With sX-LDA, we obtain for Na2InGaSe4 (Amm2) a calculated E_g of 1.35 eV. Calculations on Cu6SiO8 (Fm-3m) (at 6 GPa) with revTPSS yield a calculated E_g of 0.00 eV. Calculations on C7H4Br2S (P2_1/m) with RS-DDH yield a calculated E_g of 2.90 eV. Calculations on Fe3Rh2 (P4/mmm) with PBEsol+DMFT yield a calculated E_g of 0.00 eV. With hybrid DFT (HSE06), we obtain for SnGaCl5 (Immm) a calculated E_g of 2.17 eV. With HSE03, we obtain for RuWO5 (Amm2) (biaxially strained by +1.5% in the (100) plane) a calculated E_g of 0.00 eV. Calculations on CsCaP (P4/nmm) with B3LYP yield a calculated E_g of 2.76 eV. In experiments on unstrained Cu2CdSnSe4 (stannite, I-42m), the band gap is 0.94 eV (direct). Calculations on Cu2CdSnSe4 (Pmm2) (strained +1.5% in shear between [001] and [010]) with DFT (PBEsol) yield a calculated E_g of 0.00 eV.